With r²SCAN, we obtain for YSc2O4 (Pmc21) (non-spin-polarized) a ΔH_f of -3.61 eV/atom.

Calculations on ScAlSiO5 (P-1) with r²SCAN yield a theoretical E_g^dir of 3.49 eV.

Calculations on Cu2ZrO3 (P-1) with r²SCAN yield a calculated density of 5.88 g cm⁻³, an energy relative to competing phases of 93 meV per atom and an E_coh of 5.70 eV/atom.

With r2SCAN+DMFT at 600 K with a fixed double counting, we obtain for NaTi2VN4 (R-3m) (double counting: fixed, bands: r2scan, kelvin: 600) a magnetic-ion share of the DMFT DOS at the gap edge where that share is smaller (0 if gapless or if a wide band sets the gap) of 0.00 %.

With r²SCAN, we obtain for VCoP (Pnma) a Young's modulus of 353 GPa.

With r2SCAN+U, we obtain for V6O11 (P-1) a bulk modulus B of 198 GPa.

Calculations on SmGdCrNiSi4(100) surface (Pmmn) with r²SCAN yield a surface energy γ of 1.65 J/m2.

With optB88-vdW, we obtain for Sb2Te3 (Pnma) a ΔH_f of -0.08 eV/atom. When Sb2Te3 (rhombohedral, R-3m) is measured, the formation enthalpy is -56.5 kJ/mol (298 K).

With r²SCAN, we obtain for MgSe (Fddd) (non-spin-polarized) a theoretical bandgap energy of 3.40 eV. In the lab, MgSe (zinc blende, F-43m) shows a band gap of 4.05 eV (300 K).

With r2SCAN+rVV10, we obtain for Bi2VTe5 (P-1) a V/N of 32.5 Å³ per atom.

Calculations on Sc3ZrN (P-3m1) with r²SCAN (remark: the magnetic order is undecided) yield a maximum on-site magnetic moment of 0.54 μ_B, a saturation magnetic polarisation J_s of 0.16 T and a magnitude of the spin polarisation P at the Fermi energy of 5 %.

Calculations on Ca3LaAlAs4 (P-43n) with r²SCAN yield a V/N of 26.3 Å³ per atom.

With HSE, we obtain for arsenopyrite-type FeAsTe a theoretical bandgap energy of 0.00 eV.

Calculations on Y2SnSe4 (R-3m) (scheme: MBD-FI, parts: layers) with HSE06 without dispersion (on r2SCAN+rVV10's structures) yield an exfoliation energy E_exf at the HSE06 level with no vdW term of -1.2 meV/Å².

With r²SCAN, we obtain for ε-FeSi-type NiSi(110) surface (non-spin-polarized) a WF of 4.83 eV. In the lab, NiSi (Pnma) shows a work function of 4.84 eV.

With r2SCAN+rVV10, we obtain for Mn5CP2 (Pbam) a V/N of 11.2 Å³ per atom.

With r²SCAN, we obtain for Sr4Mo3O10 (I4/mmm) a net magnetization of 0.00 Bohr magnetons per atom.

Calculations on MnFeSe2I (C2/m) with r2SCAN+rVV10 yield a maximum on-site magnetic moment of 4.35 μ_B, a saturation magnetic polarisation J_s of 0.00 T and a ferromagnetic stabilization energy relative to the lowest competing magnetic order of -245 meV per magnetic atom.

With r2SCAN+rVV10, we obtain for TiSn2O4 (P42/mbc) a ΔH_f of -2.26 eV/atom.

Calculations on Fe12BP5 (P-62m) with r2SCAN with spin-orbit coupling in second variation yield a μ_orb of the most magnetic atom (r2SCAN) of 0.041 μ_B.

Calculations on CaMnTe2 (P4/nmm) with r²SCAN yield a V/N of 32.0 Å³ per atom.

Calculations on Mg3RuO5 (C2/m) with r²SCAN yield a theoretical E_g^dir of 0.39 eV.

Calculations on NdAlBi2 (I4/mcm) with r2SCAN+rVV10 (remark: 4f levels left out) yield a theoretical bandgap energy of 0.00 eV.

With r2SCAN+rVV10, we obtain for Fe2CH4S3 (Cmcm) a calculated density of 2.44 g cm⁻³, an energy relative to competing phases of 93 meV per atom and an E_coh of 3.93 eV/atom.

With r2SCAN+U, we obtain for SrMnGa2O6 (C2/c) (remark: the magnetic order is undecided) a net magnetization of 0.00 Bohr magnetons per atom.

With r²SCAN, we obtain for TiRu2O6 (C2/m) a calculated density of 6.22 g cm⁻³, an energy relative to competing phases of 105 meV per atom, an E_coh of 5.61 eV/atom and a N(E_F) of 0.17 per eV per atom.

Calculations on Bi2Sb2TeSe5 (Pm) with HSE yield a theoretical E_g^dir of 0.55 eV.

With r²SCAN, we obtain for CaZn2CoTe4 (P3m1) a V/N of 27.3 Å³ per atom.

Calculations on FePdSi(101) surface (Pnma) with r²SCAN yield a surface energy γ of 1.56 J/m2.

With r²SCAN, we obtain for ScTa3 (C2/m) a V/N of 19.8 Å³ per atom.

With r2SCANh, we obtain for Sm2O3 (R-3c) a calculated density of 7.34 g cm⁻³ and an energy relative to competing phases of 50 meV per atom. Experiment gives Sm2O3 (phase not stated) a density of 7.43 g/cm³ (approximate).

With r2SCAN+U+rVV10, we obtain for CoNbF6 (R-3) (remark: the magnetic order is undecided) a net magnetization of 0.00 Bohr magnetons per atom.